Task: estimate the r2SCAN+rVV10 result for the band of the O-H stretch of hydrogen-bonded OH bonded to Si (the 3rd highest in wavenumber of 3 such; one mode per cell) at the reacting site after the step O-H* + Si(nPr)(OMe)3 → O-Si(nPr)(OMe)2* + MeOH on α-cristobalite SiO2(101) with 4.9 single silanols per nm² (1.6 nm² cell) (remark: not checked against measurements; the product may have lower forms).
Answer: I_IR per cell (E ⊥ surface) 250 km/mol